Calculated properties

At the HISS level, N on O's site in amorphous InGaZnO4 (at an O site originally bonded to Zn at 1.91 Å, In at 2.16 Å, In at 2.16 Å, In at 2.29 Å) (remark: a learned potential made the glass; not checked against measurements, and a related check on crystals missed; a single hole may be bound too weakly; one site in one model) shows a charge-state transition level (+/0) under the CBM of 1.85 eV, a charge-state transition level (0/-) under the CBM of 1.26 eV, a charge-state transition level (+/0) referenced to the VBM of 1.58 eV and a charge-state transition level (0/-) referenced to the VBM of 2.17 eV.